Formula, Space group, Case, Functional, Remark, Result
Bi(IO3)(SO4), P21/c, -, r2SCAN+rVV10, with a line 72% as strong at 769 cm⁻¹, frequency of the most intense Raman mode in the 700–1400 cm⁻¹ range 707 cm⁻¹
WNiB2, Pmma, "(110) surface, no spin", r²SCAN, -, surface energy per unit area 2.46 J m-2
BiScO3, R3c, -, r²SCAN, with spin-orbit coupling, E_compound − E_competing phases 33 meV atom⁻¹
Li3Ag2Zn4(01-13) surface, P-3m1, -, r²SCAN, -, work function Φ 3.98 eV